Computed values

At the DFT-r2SCAN level, PtMnTe4 in P2/m shows a net moment of 0.52 μB per atom. According to HSE12, the Al2Fe3B2 (100) surface in Cmmm (7.2 Å film) has a net moment of 0.85 μB per atom. At the DFT-PBEsol level, the (001) surface of Cr6Rh5Pt in Immm (11.2 Å film) (remark: doubtful: the cells may be in different spin or electronic states, so their differences needn't come from the stated change) shows a net moment of 0.30 μB per atom. According to DFT-PBEsol, the Fe7Mn (010) surface in Cmmm (7.9 Å film) has a net moment of 2.15 μB per atom. According to HSE12s, a (100)-cut slab of Au3Mn (about 8 Å thick, with Cu for the outermost Au) has a net moment of 1.17 μB per atom. According to DFT-r2SCAN, the CoIr (001) surface in I41/amd (5.6 Å film) has a net moment of 1.30 μB per atom. According to PBEsol+SOC, Ni5Pt2Co2 in C2/m has a net moment of 0.83 μB per atom. According to DFT-HSE06, the IrMn2N (11-20) surface in P-6m2 (9.2 Å film) has a net moment of 1.82 μB per atom.